Calculated properties

Compound, Space group, Case, Functional, Calculated band gap Eg [eV], measured
tetragonal PtPdFe6, P4/mmm, -, hybrid DFT (HSE06), 0.00, -
Sn6S2SeTe3, C2/m, -, DFT (r2SCAN), 0.00, -
hcp gold (11-20) surface, -, 8.6 Å thick film, DFT (PBEsol), 0.00, "bulk Au (Fm-3m): band gap 0 eV (a metal, no gap)"
tetragonal CuPd5Mg4 (110) surface, P4/mmm, 8.9 Å thick film, DFT (r2SCAN), 0.00, -